Computed values

hybrid DFT (HSE06) gives Fe on W's site beside O on Se's site in free-standing monolayer 2H-WSe2 (remark: a charge is only barely stable; such values missed their lab check) a transition level ε(+1/0) measured from the VBM of 0.02 eV, a transition level ε(+1/0) measured down from the CBM of 2.06 eV and an ε(+1/0) vs. vacuum of -5.46 eV.
binary-encounter-Bethe (BEB) theory on Hartree-Fock orbitals with an ωB97M-V threshold predicts that gaseous Ni(dmae)2 (name: bis(2-dimethylaminoethoxo)nickel) (remark: not checked against measurements) has a total electron ionization (EI) cross-section maximum of 29.6 Å² and an incident electron energy at maximum ionization cross section of 90 eV.
DFT-PBEsol gives Re_4 cluster on the clean ZrN(100) surface (adsorbed without reacting with the surface) (remark: the same calculation in r2SCAN+rVV10 missed its lab check) a total energy difference, heaped or upright configuration minus flat-lying configuration of 1.45 eV.
r²SCAN+rVV10 predicts that SnSSe (Se-Sn-S from the top) on SnSe2 in the AbC BcA stacking (site order bottom to top, uppercase = anion, coherently strained layers) (remark: not checked against measurements) has a relative stacking energy (AbC AbC taken as zero) of 16.48 meV per unit cell, a spacing of the atomic planes bounding the van der Waals gap of 3.166 angstrom, an electrostatic potential of the top vacuum region relative to the bottom one of 268.9 mV, an interlayer shear mode of rigid layers of 13.6 1/cm, an ω_LBM (rigid layers) of 26.8 1/cm and an interlayer charge transfer (electrons moved from the lower to the upper layer) of 1.00 ×10¹² cm⁻².
PBEsol ΔSCF on r²SCAN+rVV10 geometries gives a Si atom (bonded to 2 F, and to O of the surface) of intact adsorbed SiF2 on α-quartz SiO2(0001) with 9.7 geminal silanols per nm² (coverage 0.70 per nm²) (remark: its lab check passed, but had no case like this) a Si 2p3/2 BE (vs. E_vac of the adsorbate-free surface, one-point calibration to experiment) of 107.96 eV and a Si 2p3/2 chemical shift referenced to the substrate's own Si 2p3/2 line of -0.48 eV.
DFT (r2SCAN) gives a Zn atom (bonded to 4 O; 3.18 Å from the defect) at interstitial H (charge +1; as a hydroxyl; nearest metals Ga at 2.5 Å, Zn at 2.6 Å, Ga at 2.7 Å, In at 2.7 Å and In at 2.8 Å) in In-Ga-Zn oxide (amorphous, 1:1:2 metal atomic ratio) (remark: such values missed their lab check; a learned potential made the glass; includes a lasting rearrangement of the glass) a zinc-67 quadrupolar coupling C_Q of 27.9 MHz and an electric-field-gradient (EFG) asymmetry η of 0.73.
DFT (r2SCAN) gives an O atom (bonded to 1 In, 1 Ga and 1 Zn; to 2 In, 1 Ga and 1 Zn without the defect; 2.59 Å from the defect) at an O vacancy (charge +2; the missing O was bonded to 4 In; nearest metals In at 2.3 Å, In at 2.5 Å, In at 2.6 Å, Zn at 3.2 Å and In at 3.4 Å) in In-Ga-Zn oxide (amorphous, 4:2:3 metal atomic ratio) (remark: not checked against measurements; a learned potential made the glass; without the cell's charged background, about 0.2 eV higher per unit of positive charge; with the core hole its sign may differ) a ΔEB(O 1s, initial state) with respect to the pristine-film O average of -0.07 eV and an initial-state ΔBE(O 1s) vs. the same atom without the defect of -0.36 eV.
rev-vdW-DF2 gives the reaction Ir(hfac)(CO)2(g) + 3 O3(g) + 9/2 H2(g) → Ir(s) + CF3CHO(g) + CO2(g) + 3 CO(g) + 3 O2(g) + CH4(g) + H2O(g) + 3 HF(g) (hfac: hexafluoroacetylacetonate) (remark: this method missed its lab check, putting depositions too far uphill) a ΔEel for the reaction of -10.34 eV, a Gibbs reaction energy at 200 °C, all gases at 1 bar each of -13.71 eV, a Gibbs reaction energy at 300 °C, all gases at 1 bar each of -14.50 eV and a Gibbs reaction energy at 400 °C, all gases at 1 bar each of -15.27 eV.
hybrid DFT (HSE06) predicts that substitutional lithium on the zinc site complexed with substitutional lithium on the zinc site (LiZn–LiZn) in monoclinic indium gallium zinc oxide (P2/m) (ordered-cation model, N↑ − N↓ equivalent to 1 μB at q = -1 and 0 μB at q = -2) (remark: the pair isn't bound at some charges) has a transition level ε(-1/-2) measured from the VBM of 1.25 eV and a transition level ε(-1/-2) measured down from the CBM of 1.77 eV.
DFT (r2SCAN) gives an O atom (neighbours Zn at 2.05 Å (which has 5 O), In at 2.13 Å (6 O), In at 2.14 Å (6 O), In at 2.28 Å (6 O); 2.55 Å from the defect) at an O vacancy holding one H (charge -1; as H on metal; the missing O was bonded to 1 In and 3 Zn; nearest metals Zn at 1.3 Å, In at 2.0 Å, Zn at 2.1 Å, Zn at 2.3 Å and Zn at 3.1 Å) in amorphous In-Zn-O with In:Zn = 1:3 (remark: such values missed their lab check; a learned potential made the glass; it may ionize in a larger cell; metals trap two of the electrons, and in HSE06 such forms are almost never as stable as charge +1) an oxygen-17 quadrupolar coupling C_Q of 2.64 MHz and an electric-field-gradient (EFG) asymmetry η of 0.57.
DFT (r2SCAN) predicts that interstitial O near the interface of amorphous Al2O3 on amorphous In3GaZn2O8 (2.7 Å into the amorphous In3GaZn2O8 from interface 1, bonded to 1 In + 1 O + 1 Zn at charge +1, bonded to 2 Ga + 1 In at charge -2) (remark: one site in one model; a metastable level in HSE06; the glass itself may hold the carrier; the defect moves or rebonds away from this site; not converged with the cell's size; the same calculation in HSE06 missed its lab check) has an ε(0/-1) − E_VBM, a-In3GaZn2O8 of 1.03 eV.
transition-state theory on rev-vdW-DF2//r²SCAN+rVV10 predicts that the etch step (*Si)2(*SiCl)CCl + HCl(g) → (*Si)2CHCl + *SiCl2 (HCl breaking the C-Si dimer bond; C in place of the reacting Si atom) on Cl-Si(100) surface (2×1, 1 Cl on each dimer atom) (periodic slab with a lateral area of 1.18 nm²) (remark: r2SCAN+rVV10 missed its lab check on barriers; a lower path may exist) has a log10 of the reaction rate per free site in s⁻¹ from the gas phase at 1 Torr and 25 °C of -22.4, a log10 of the reaction rate per free site in s⁻¹ from the gas phase at 1 Torr and 250 °C of -11.4, a log10 of the reaction rate per free site in s⁻¹ from the gas phase at 1 Torr and 600 °C of -5.4 and a common logarithm of the rate coefficient in s⁻¹ for crossing the barrier from the adsorbed state at 25 °C of -15.9.
DD-r²SCAN predicts that substitutional silicon on the gallium site complexed with a vacancy on the gallium sublattice (SiGa–VGa) in hexagonal gallium mononitride (total magnetic moment 1 μB for q = +1 and 2 μB for q = 0) (remark: the spin is unsure; may be a broken-symmetry spin state; such values missed their lab check) has a PL band width W(0 K) for hole capture by the 0 state of 0.41 eV.
optB88-vdW//rev-vdW-DF2 gives CH3O adsorbed on (0001)-oriented ruthenium after prior adsorption of 1.3 C₅H₅ groups per nm² (simulation cell of 1.59 nm² in the surface plane) (remark: the same calculation in rev-vdW-DF2 missed its lab check on clean surfaces) a ΔE_form with CH4, H2O and H2 gases as the energy reference of 0.35 eV.
r²SCAN with HSE06 band edges predicts that an interstitial nickel atom (Ni_i) in tetragonal hafnium(IV) silicate (I41/amd) (remark: a lower state may be missing; less sure for a partly filled d or f shell; the host's gap may be too narrow) has a transition level ε(+2/+1) measured from the VBM of 3.36 eV, a transition level ε(+2/+1) measured down from the CBM of 3.89 eV, a transition level ε(+1/0) measured from the VBM of 4.54 eV, a transition level ε(+1/0) measured down from the CBM of 2.71 eV, a transition level ε(0/-2) measured from the VBM of 5.88 eV and a transition level ε(0/-2) measured down from the CBM of 1.36 eV.
r²SCAN ΔSCF on r²SCAN+rVV10 geometries gives a surface O atom (bonded to 3 Hf, and to C of the adsorbate; 3.0 Å below the adsorbate-free surface's top heavy atom) beside intact adsorbed hexafluoroacetylacetone (enol) on F-terminated amorphous HfO2 (6.7 F nm⁻²) (surface coverage 0.84 nm⁻²) (remark: its lab check passed, but had no case like this; one small patch, and a learned potential made the glass; the surface is metastable, as it has a lower form; a bond of the surface opens) an O 1s BE (vs. E_vac of the adsorbate-free surface, one-point calibration to experiment) of 537.39 eV, an O 1s chemical shift referenced to the substrate's own O 1s line of 1.76 eV, an O 1s core-level shift excluding final-state screening, relative to the same line of the substrate of 1.38 eV and a final-state term of ΔEB(O 1s) relative to the substrate peak of 0.38 eV.
RPBE//rev-vdW-DF2 gives the reaction CH3CH(CH3)O* → CH3C(CH3)O* + H* on Co(0001) a forward activation barrier from the adsorbed reactant of 1.12 eV.
DD-RSH-CAM gives substitutional oxygen on the selenium site (OSe) in orthorhombic diantimony triselenide (at the 4c position, 3 × Sb at ⟨d⟩ = 2.76 Å) an O–Sb nearest-neighbour bond length for charge 0 of 1.99 angstrom and an off-center displacement of O (charge state 0) of 0.73 angstrom.
r²SCAN+rVV10//rev-vdW-DF2 gives the reaction NiCp2* + H* → Ni(Cp)* + CpH* on Ni(111) (remark: the same calculation in rev-vdW-DF2 missed its lab check; its magnetic state may differ from rev-vdW-DF2's; the path may rise further; only an estimate, as no saddle converged) a transition-state energy relative to the separately adsorbed reactants of 0.61 eV.
DFT (r2SCAN) predicts that an O atom (bonded to 3 In at 2.08 to 2.14 Å) in amorphous In-Zn oxide (In:Zn = 5:1) (defect-free, quenched sample 4) (remark: such values missed their lab check; a learned potential made the glass) has an oxygen-17 quadrupolar coupling C_Q of 4.93 MHz and an electric-field-gradient (EFG) asymmetry η of 0.33.
DFT (r2SCAN) gives an O atom (bonded to 1 In and 2 Ga; 2.98 Å from the defect) at an O vacancy holding two H (charge +2; as one H on metal and a hydroxyl; the missing O was bonded to 3 Ga; nearest metals Ga at 1.8 Å, Ga at 2.1 Å, Ga at 2.1 Å, Ga at 3.1 Å and Ga at 3.6 Å) in amorphous In-Ga-O with In:Ga = 1:5 (remark: not checked against measurements; a learned potential made the glass; without the cell's charged background, about 0.2 eV higher per unit of positive charge; with the core hole its sign may differ) a ΔEB(O 1s, initial state) with respect to the pristine-film O average of 0.10 eV and an initial-state ΔBE(O 1s) vs. the same atom without the defect of 0.36 eV.
ωB97M-V//ωB97X-D3(BJ) predicts that the gas-phase dissociation Co(CO)2(NO)(thf)⁻ (in loosely held pieces) → Co(CO)2(NO)⁻ + THF (thf: tetrahydrofuran) (remark: not checked against measurements; spin-contaminated) has a dissociation energy D_0 of 0.33 eV.
RPBE at r²SCAN's lattice gives substitutional indium on the zinc site complexed with substitutional sodium on the zinc site (InZn–NaZn) in wurtzite zinc monoxide (Cs geometry, charge q = 0) a ⟨d(Na–O)⟩ over 4 O neighbors of the defect Na of 2.155 angstrom.
DFT (LDA) gives w-ZnO with 4.17% Ga and 2.08% compensating vacancies on the cation sublattice (zero stress, single Zn45Ga2O48 SQS, homogeneous polarization switching via the nonpolar h-BN-like phase) a spontaneous polarisation along c, taken as half the switched charge of 87.7 μC cm⁻².
r²SCAN+rVV10 gives the reaction Sn-O + HF → Sn-F + H-O of one molecule with one Sn-O bond in amorphous ZnSnO3 (at one 2 Å bond picked for a low transition state, with the attacked Sn bonded to 5 O, and the leaving O to 2 Sn and 1 Zn at angles of 126° and 132° to the bond) (remark: a learned potential made the glass; the molecule falls apart with no barrier; the attacked bond doesn't fully break) a ZPVE contribution to the reaction energy ΔEr (w.r.t. the gas-phase reactant and guest-free glass) of 0.11 eV.
LAK on r²SCAN+rVV10 geometries gives Mo-site-doped 2H-MoS2 (P63/mmc) with an atomic ratio V/(Mo + V) of 3.12% (5.8×10²⁰ cm⁻³) (layered bulk, neutral dopants in a periodic supercell, undoped r2SCAN+rVV10 lattice parameters, without SOC) (remark: not checked against measurements) an impurity scattering potential for holes (rms matrix element times cell volume) at q = 0.57 Å⁻¹ and 0.48 eV from the valence band edge of 91 eV Å³.
DFT (r2SCAN) gives an O atom (bonded to 1 Ga and 3 Zn; 2.59 Å from the defect) at an O vacancy holding one H (charge -1; as H on metal; the missing O was bonded to 4 Zn; nearest metals Zn at 1.6 Å, Zn at 1.7 Å, Zn at 1.7 Å, Zn at 2.2 Å and Zn at 3.5 Å) in amorphous Ga-Zn-O with Ga:Zn = 1:5 (remark: such values missed their lab check; a learned potential made the glass; metals trap two of the electrons, and in HSE06 such forms are almost never as stable as charge +1) an oxygen-17 quadrupolar coupling C_Q of -3.13 MHz and an electric-field-gradient (EFG) asymmetry η of 0.41.
HSE06+D3(BJ)//r²SCAN+rVV10 gives Ir_2 supported on hydroxylated α-Al2O3 (0001) with 15.3 bridging OH/nm² (lowest-lying isomer found, unreacted with the support) (remark: the same calculation in r2SCAN+rVV10 missed its lab check; the intact adatom is only metastable) an Eb/n relative to isolated adatoms (positive = attractive) of 1.39 eV and a ΔE for detaching one adatom to infinite separation on the surface of 2.78 eV.
rev-vdW-DF2//r²SCAN+rVV10 predicts that the reaction O-H* + SiMe3(NMe2) → O-SiMe3* + HNMe2 (first ligand exchange) on hydroxylated monoclinic ZrO2(-111) surface with a bridging OH density of 4.5 nm⁻² (1.33 nm² slab cell) (remark: r2SCAN+rVV10 missed its lab check on barriers) has an energy barrier from a local minimum to a saddle point, largest along the path of 0.63 eV, a TS energy vs. separated reactants of -0.15 eV and a reverse activation barrier, largest minimum-to-saddle rise of 1.12 eV.
HSE06-D3(BJ)//r²SCAN+rVV10 predicts that the reaction Zr(acnac)2* + F* + Hacnac(g) → Zr(acnac)3* + HF(g) (acnac = 4-iminopent-2-en-2-olate) at a top Zr atom (originally bonded to 6 F; already out on the surface, 6.4 Å from its lattice site) on fluorinated m-ZrO2(-111), F areal density 18.0 × 10¹⁴ cm⁻² (restructured surface, 1.33 nm² supercell) (remark: not checked against measurements; crowded by its periodic images; includes a rearrangement of the surface; the last uptake includes an O atom's return to its site; the surface has many rebuilt forms, and lower ones may exist; the surface is metastable, as it has a lower form) has an energy change on ligand uptake of 0.46 eV.
one-shot HSE06 on r²SCAN+rVV10 orbitals and geometries gives an unsupported (01-11) film of hexagonal (P-3m1) La2O3, 6 cation layers thick (Miller-indexed on a 3.9 × 3.9 × 6.1 Å cell, 2×1 surface supercell, 2 N for 3 O, 1 times on each face per 55 Å² cell) (remark: not checked against measurements; the k-mesh can miss a band edge) a mean ionization potential (IP) of the top and bottom surfaces of 3.98 eV, an Eea averaged over the two sides of 1.29 eV and a calculated energy gap (counting any surface states) of 2.68 eV.
DFT-PBEsol gives randomly placed Ti atoms on Al sites in cubic rhodium aluminide (Pm-3m) (concentration 12% on the aluminum sublattice, 6.1 per 100 sites overall) a closest Ti···Ti contact of 3.03 angstrom, a shortest Ti–Al distance of 2.94 angstrom, a shortest Ti–Rh distance of 2.56 angstrom, a closest Al···Al contact of 2.95 angstrom, a shortest Al–Rh distance of 2.56 angstrom and a closest Rh···Rh contact of 2.94 angstrom.